Calculated properties

Compound  Space group  Case  Functional  Result
HfNb4  R-3m  on the lattice of TiNb4  HSE06  electronic density of states near the Fermi level (within about 0.2 eV) 1.071 states/eV per atom
WPd4  R-3m  -  optB88-vdW  electronic density of states near the Fermi level (within about 0.2 eV) 1.265 states/eV per atom
VNi5  P-62m  -  HSE06  electronic density of states near the Fermi level (within about 0.2 eV) 0.672 states/eV per atom
Y2HfN3  I4/mmm  -  revTPSS  electronic density of states near the Fermi level (within about 0.2 eV) 0.180 states/eV per atom
WRuIr2  Amm2  -  HSE03+SOC  electronic density of states near the Fermi level (within about 0.2 eV) 0.337 states/eV per atom
LaMg2Si2  I4/mmm  -  MS2  electronic density of states near the Fermi level (within about 0.2 eV) 0.428 states/eV per atom
Ru7Rh2  P-31m  -  r²SCAN+SOC  electronic density of states near the Fermi level (within about 0.2 eV) 0.979 states/eV per atom
ZrFeRhGa  F-43m  +1.5% biaxial strain in the (001) plane, other dimensions held  PBEsol  electronic density of states near the Fermi level (within about 0.2 eV) 0.176 states/eV per atom; mean magnitude of the group velocity on the Fermi surface 2.734 10⁵ m/s; energy relative to the unstrained structure 8.737 meV atom⁻¹; direction-averaged in-plane stress σip (positive for tension) 6.307 GPa
HfZr2S2Se2Te2  Cm  -  HLE17  electronic density of states near the Fermi level (within about 0.2 eV) 0.108 states/eV per atom
BaAuSiGe2  I4mm  -  WC  electronic density of states near the Fermi level (within about 0.2 eV) 0.254 states/eV per atom
In2Se (diindium selenide)  C2/m  -  r2SCAN  electronic density of states near the Fermi level (within about 0.2 eV) 0.211 states/eV per atom
Sn3Si7  Imm2  -  PBEsol  electronic density of states near the Fermi level (within about 0.2 eV) 0.109 states/eV per atom; GH 38.81 GPa; Young's modulus (Voigt–Reuss–Hill average) 98.82 GPa; ν_VRH 0.273; calculated Vickers hardness (empirical relation) 5.860 GPa; longitudinal wave velocity of the polycrystalline aggregate 5.680 km s⁻¹